Compound; Space group; System; Functional; Remark; Result
hexagonal YInO3; P6_3cm, hexagonal; substitutional P impurity at the O site (site 3 of 4), site fraction 1/18; PBEsol+SOC; -; "net spin magnetic moment per cell 1.002 μ_B; maximum site-projected spin moment 0.303 μ_B; largest single-atom μ_orb (magnitude) 0.001 μ_B"
CsCaI3; R-3c; neutral I interstitial, 30-atom cell; hybrid DFT (HSE06); -; net spin magnetic moment per cell 1 μ_B
high-pressure clinoenstatite (MgSiO3); -; substitutional Ga impurity at the Mg site (site 1 of 2), site fraction 1/12; DFT-PBEsol; doubtful: the moment doesn't fit the electron count, so bands are partly filled on this k-mesh; "net spin magnetic moment per cell 0.889 μ_B; maximum site-projected spin moment 0.235 μ_B"
MnSbS2Cl; Pnma, orthorhombic; substitutional Se impurity at the S site (5-fold site), site fraction 1/16; DFT-PBEsol; not the ground state; "net spin magnetic moment per cell 40 μ_B; maximum site-projected spin moment 4.313 μ_B"
AlFe9Si6; C2/m, monoclinic; pair in the far arrangement; DFT-PBEsol; doubtful; "net spin magnetic moment per cell 19.8 μ_B; defect–defect interaction energy (negative if attractive) -0.040 eV"
CsHgAlF6; P312, trigonal; neutral interstitial Cs, 27 atoms per supercell; DFT (LDA); -; "net spin magnetic moment per cell 0.993 μ_B; maximum site-projected spin moment 0.368 μ_B"
ordered CdSe0.5Te0.5; Pmm2, orthorhombic; substitutional Bi impurity at the Se site (site 2 of 3), site fraction 1/6; r2SCAN+D3(BJ)-ATM; doubtful; "net spin magnetic moment per cell 0.333 μ_B; maximum site-projected spin moment 0.101 μ_B"
Hg2ZnSTe2; Cm, monoclinic; substitutional Sb impurity at the Te site (site 2 of 4), site fraction 1/12; DFT (LDA); doubtful; "net spin magnetic moment per cell 0.002 μ_B; maximum site-projected spin moment 0.000 μ_B"
CuI2O6; P2_1/m, monoclinic; neutral interstitial Cu, 36 atoms per supercell; rVV10; -; "net spin magnetic moment per cell 3 μ_B; maximum site-projected spin moment 0.490 μ_B"
Sr3MnN3; Cmcm, orthorhombic; substitutional Pt impurity at the Mn site, site fraction 1/4; hybrid DFT (HSE06); -; "net spin magnetic moment per cell 1 μ_B; maximum site-projected spin moment 1.803 μ_B"
MgNiO3; R-3, rhombohedral; neutral vacancy on the Ni sublattice, 40 atoms per supercell; hybrid DFT (HSE06); -; "net spin magnetic moment per cell 4 μ_B; maximum site-projected spin moment 0.728 μ_B"
ilmenite-type ZnSiO3; -; substitutional Sb impurity at the Si site, site fraction 1/8; DFT-PBEsol; -; "net spin magnetic moment per cell 0.926 μ_B; maximum site-projected spin moment 0.169 μ_B"